{"formula": "vapor-phase exchange reaction of Ga(C2H5)3 with SiH3N(CH3)2 yielding Ga(N(CH3)2)(C2H5)2 and SiH3CH2CH3", "xc": "PW6B95-D3(BJ)//ωB97X-D3(BJ)", "remark": "not checked against measurements", "activation enthalpy at 298 K relative to the separated reactants on the singlet surface [kJ mol⁻¹]": 44.6}
{"formula": "vapor-phase conversion of RuCl4 to Ru(CH3CH(CH3)O)Cl3 by protonolysis with CH3CH(CH3)OH (byproduct HCl)", "xc": "transition-state theory with Eckart tunneling on ωB97M-V//ωB97X-D3(BJ)", "remark": "this method missed its lab check on rates; a ground state's spin is unsure", "log10 of the ratio of reaction rate to collision rate at 100 °C in the high-pressure limit": -6.2, "log10 of the ratio of reaction rate to collision rate at 200 °C in the high-pressure limit": -6.1, "log10 of the ratio of reaction rate to collision rate at 300 °C in the high-pressure limit": -6.0, "log10 of the ratio of reaction rate to collision rate at 400 °C in the high-pressure limit": -5.9}
{"formula": "Fe_5 cluster on the clean MgO(100) surface", "case": "prior to any reaction with the substrate", "xc": "rev-vdW-DF2", "remark": "the same calculation in r2SCAN+rVV10 missed its lab check; the flat form isn't level", "energy change on going from the flat-lying to the heaped or upright form [eV]": -1.57}
{"formula": "HfF4(-111) slab", "case": "reaction Hf* + 4 F* + 2 HCl(g) → Hf vacancy + HfF2Cl2(g) + 2 HF(g) at a top Hf atom (originally bonded to 6 F), surface unit cell of 1.78 nm²", "xc": "rev-vdW-DF2//r2SCAN+rVV10", "remark": "r2SCAN+rVV10 missed its lab check on which materials etch", "overall reaction energy per atom removed [eV]": 2.77}
{"formula": "reaction Si(OH)3-SiH2F + H2O (Si-Si cleavage, aqueous, Si cluster model)", "case": "in neat water with 3 additional explicit waters, associative route", "xc": "ωB97M-V/SMD//B3LYP-D4", "remark": "this method missed its lab check", "gas-phase electronic energy term in the Gibbs free energy barrier ΔG‡ at 25 °C [kJ mol⁻¹]": 38.1, "ΔΔG‡_solv (continuum model, 25 °C) [kJ mol⁻¹]": -2.5, "zero-point energy contribution to the Gibbs free energy of activation at 25 °C [kJ mol⁻¹]": 11.3, "thermal enthalpy contribution to ΔG‡ at 25 °C [kJ mol⁻¹]": -5.6, "entropic component of the activation free energy (−TΔS, 25 °C) [kJ mol⁻¹]": 55.6}
{"formula": "reaction AlI3* → AlI2* + I* on Al/Sc-terminated Al3Sc(111) precovered with 2.5 (MeCp) per nm²", "case": "2.03 nm² surface supercell", "xc": "optB88-vdW//rev-vdW-DF2", "remark": "the same calculation in rev-vdW-DF2 missed its lab check on clean surfaces' barriers; the surface itself rearranges; may include a further rebuilding of the surface", "transition-state energy relative to the gas-phase reactant [eV]": -1.59}
{"formula": "α-cristobalite SiO2(101) surface with 4.9 single silanol groups per nm²", "case": "band of the Si-O stretch of OH bonded to Si (mixed with the bend of OH bonded to Si; motion of the slab's own bonds; 8 modes per cell) at the reacting site after the step O-MoOCl3* + H2O → O-MoOCl2(OH)* + HCl (earlier: MoOCl4 binds at O-H and loses Cl as HCl), 1.6 nm² supercell", "xc": "rev-vdW-DF2", "remark": "such values missed their lab check in r2SCAN+rVV10; the product may have lower forms", "intensity-weighted band centre (harmonic) [cm⁻¹]": 883}
{"formula": "MoSi2 (C11b), (114)[1-10] symmetric tilt GB, As on Si site", "case": "solute on the Si site 0.7 Å away from the interface plane, boundary area of 0.81 nm² per solute atom", "xc": "r²SCAN", "remark": "not checked against measurements", "solute segregation energy, referenced to a substitutional site in bulk MoSi2 (negative values favour segregation) [eV]": -0.07}